Simulation summary

According to r²SCAN, a Zn atom (bonded to 4 O at 1.90 to 2.04 Å) in melt-quenched amorphous InGaZnO$_4$ (quench rate 270 K/ps) (pristine structure from quench run 6) (remark: such values missed their lab check; a learned potential made the glass) has a ⁶⁷Zn quadrupole coupling C_Q (eQV_zz/h) of 18.5 MHz and an EFG asymmetry parameter η of 0.54.